Simulation summary

clean a-HfO₂ surface, reaction [C6H5N]H* + HfCl4 → [C6H5N]HfCl3* + HCl at a full inhibitor layer of aniline (bound by aniline → C6H6N* + H*; 1.7 per nm²), less one molecule per cell,, 1.19 nm² cell, gas at 10 Pa by transition-state theory on optB88-vdW//r2SCAN+rVV10 (remark: not checked against measurements; from a constrained structure, not a true saddle; one patch of a glass that a learned potential made; the reference layer relaxed to a lower form; the true top may be higher; with estimated vibrations) -> lg(r_net / s⁻¹) per site, competing pathways excluded, T = 150 °C -8.2, lg(r_net / s⁻¹) per site, competing pathways excluded, T = 250 °C -4.2, lg(r_net / s⁻¹) per site, competing pathways excluded, T = 350 °C -1.4